r²SCAN predicts that an O atom (bonded to 1 In and 2 Ga; 3.37 Å from the defect) at an O vacancy (charge 0; the missing O was bonded to 2 In and 1 Ga; nearest metals Ga at 1.6 Å, In at 1.9 Å, In at 2.4 Å, Ga at 3.0 Å and Ga at 3.4 Å) in amorphous In-Ga oxide (In:Ga = 1:2) (remark: such values missed their lab check; a learned potential made the glass) has a C_Q(¹⁷O) of 5.47 MHz and an EFG asymmetry parameter η of 0.78.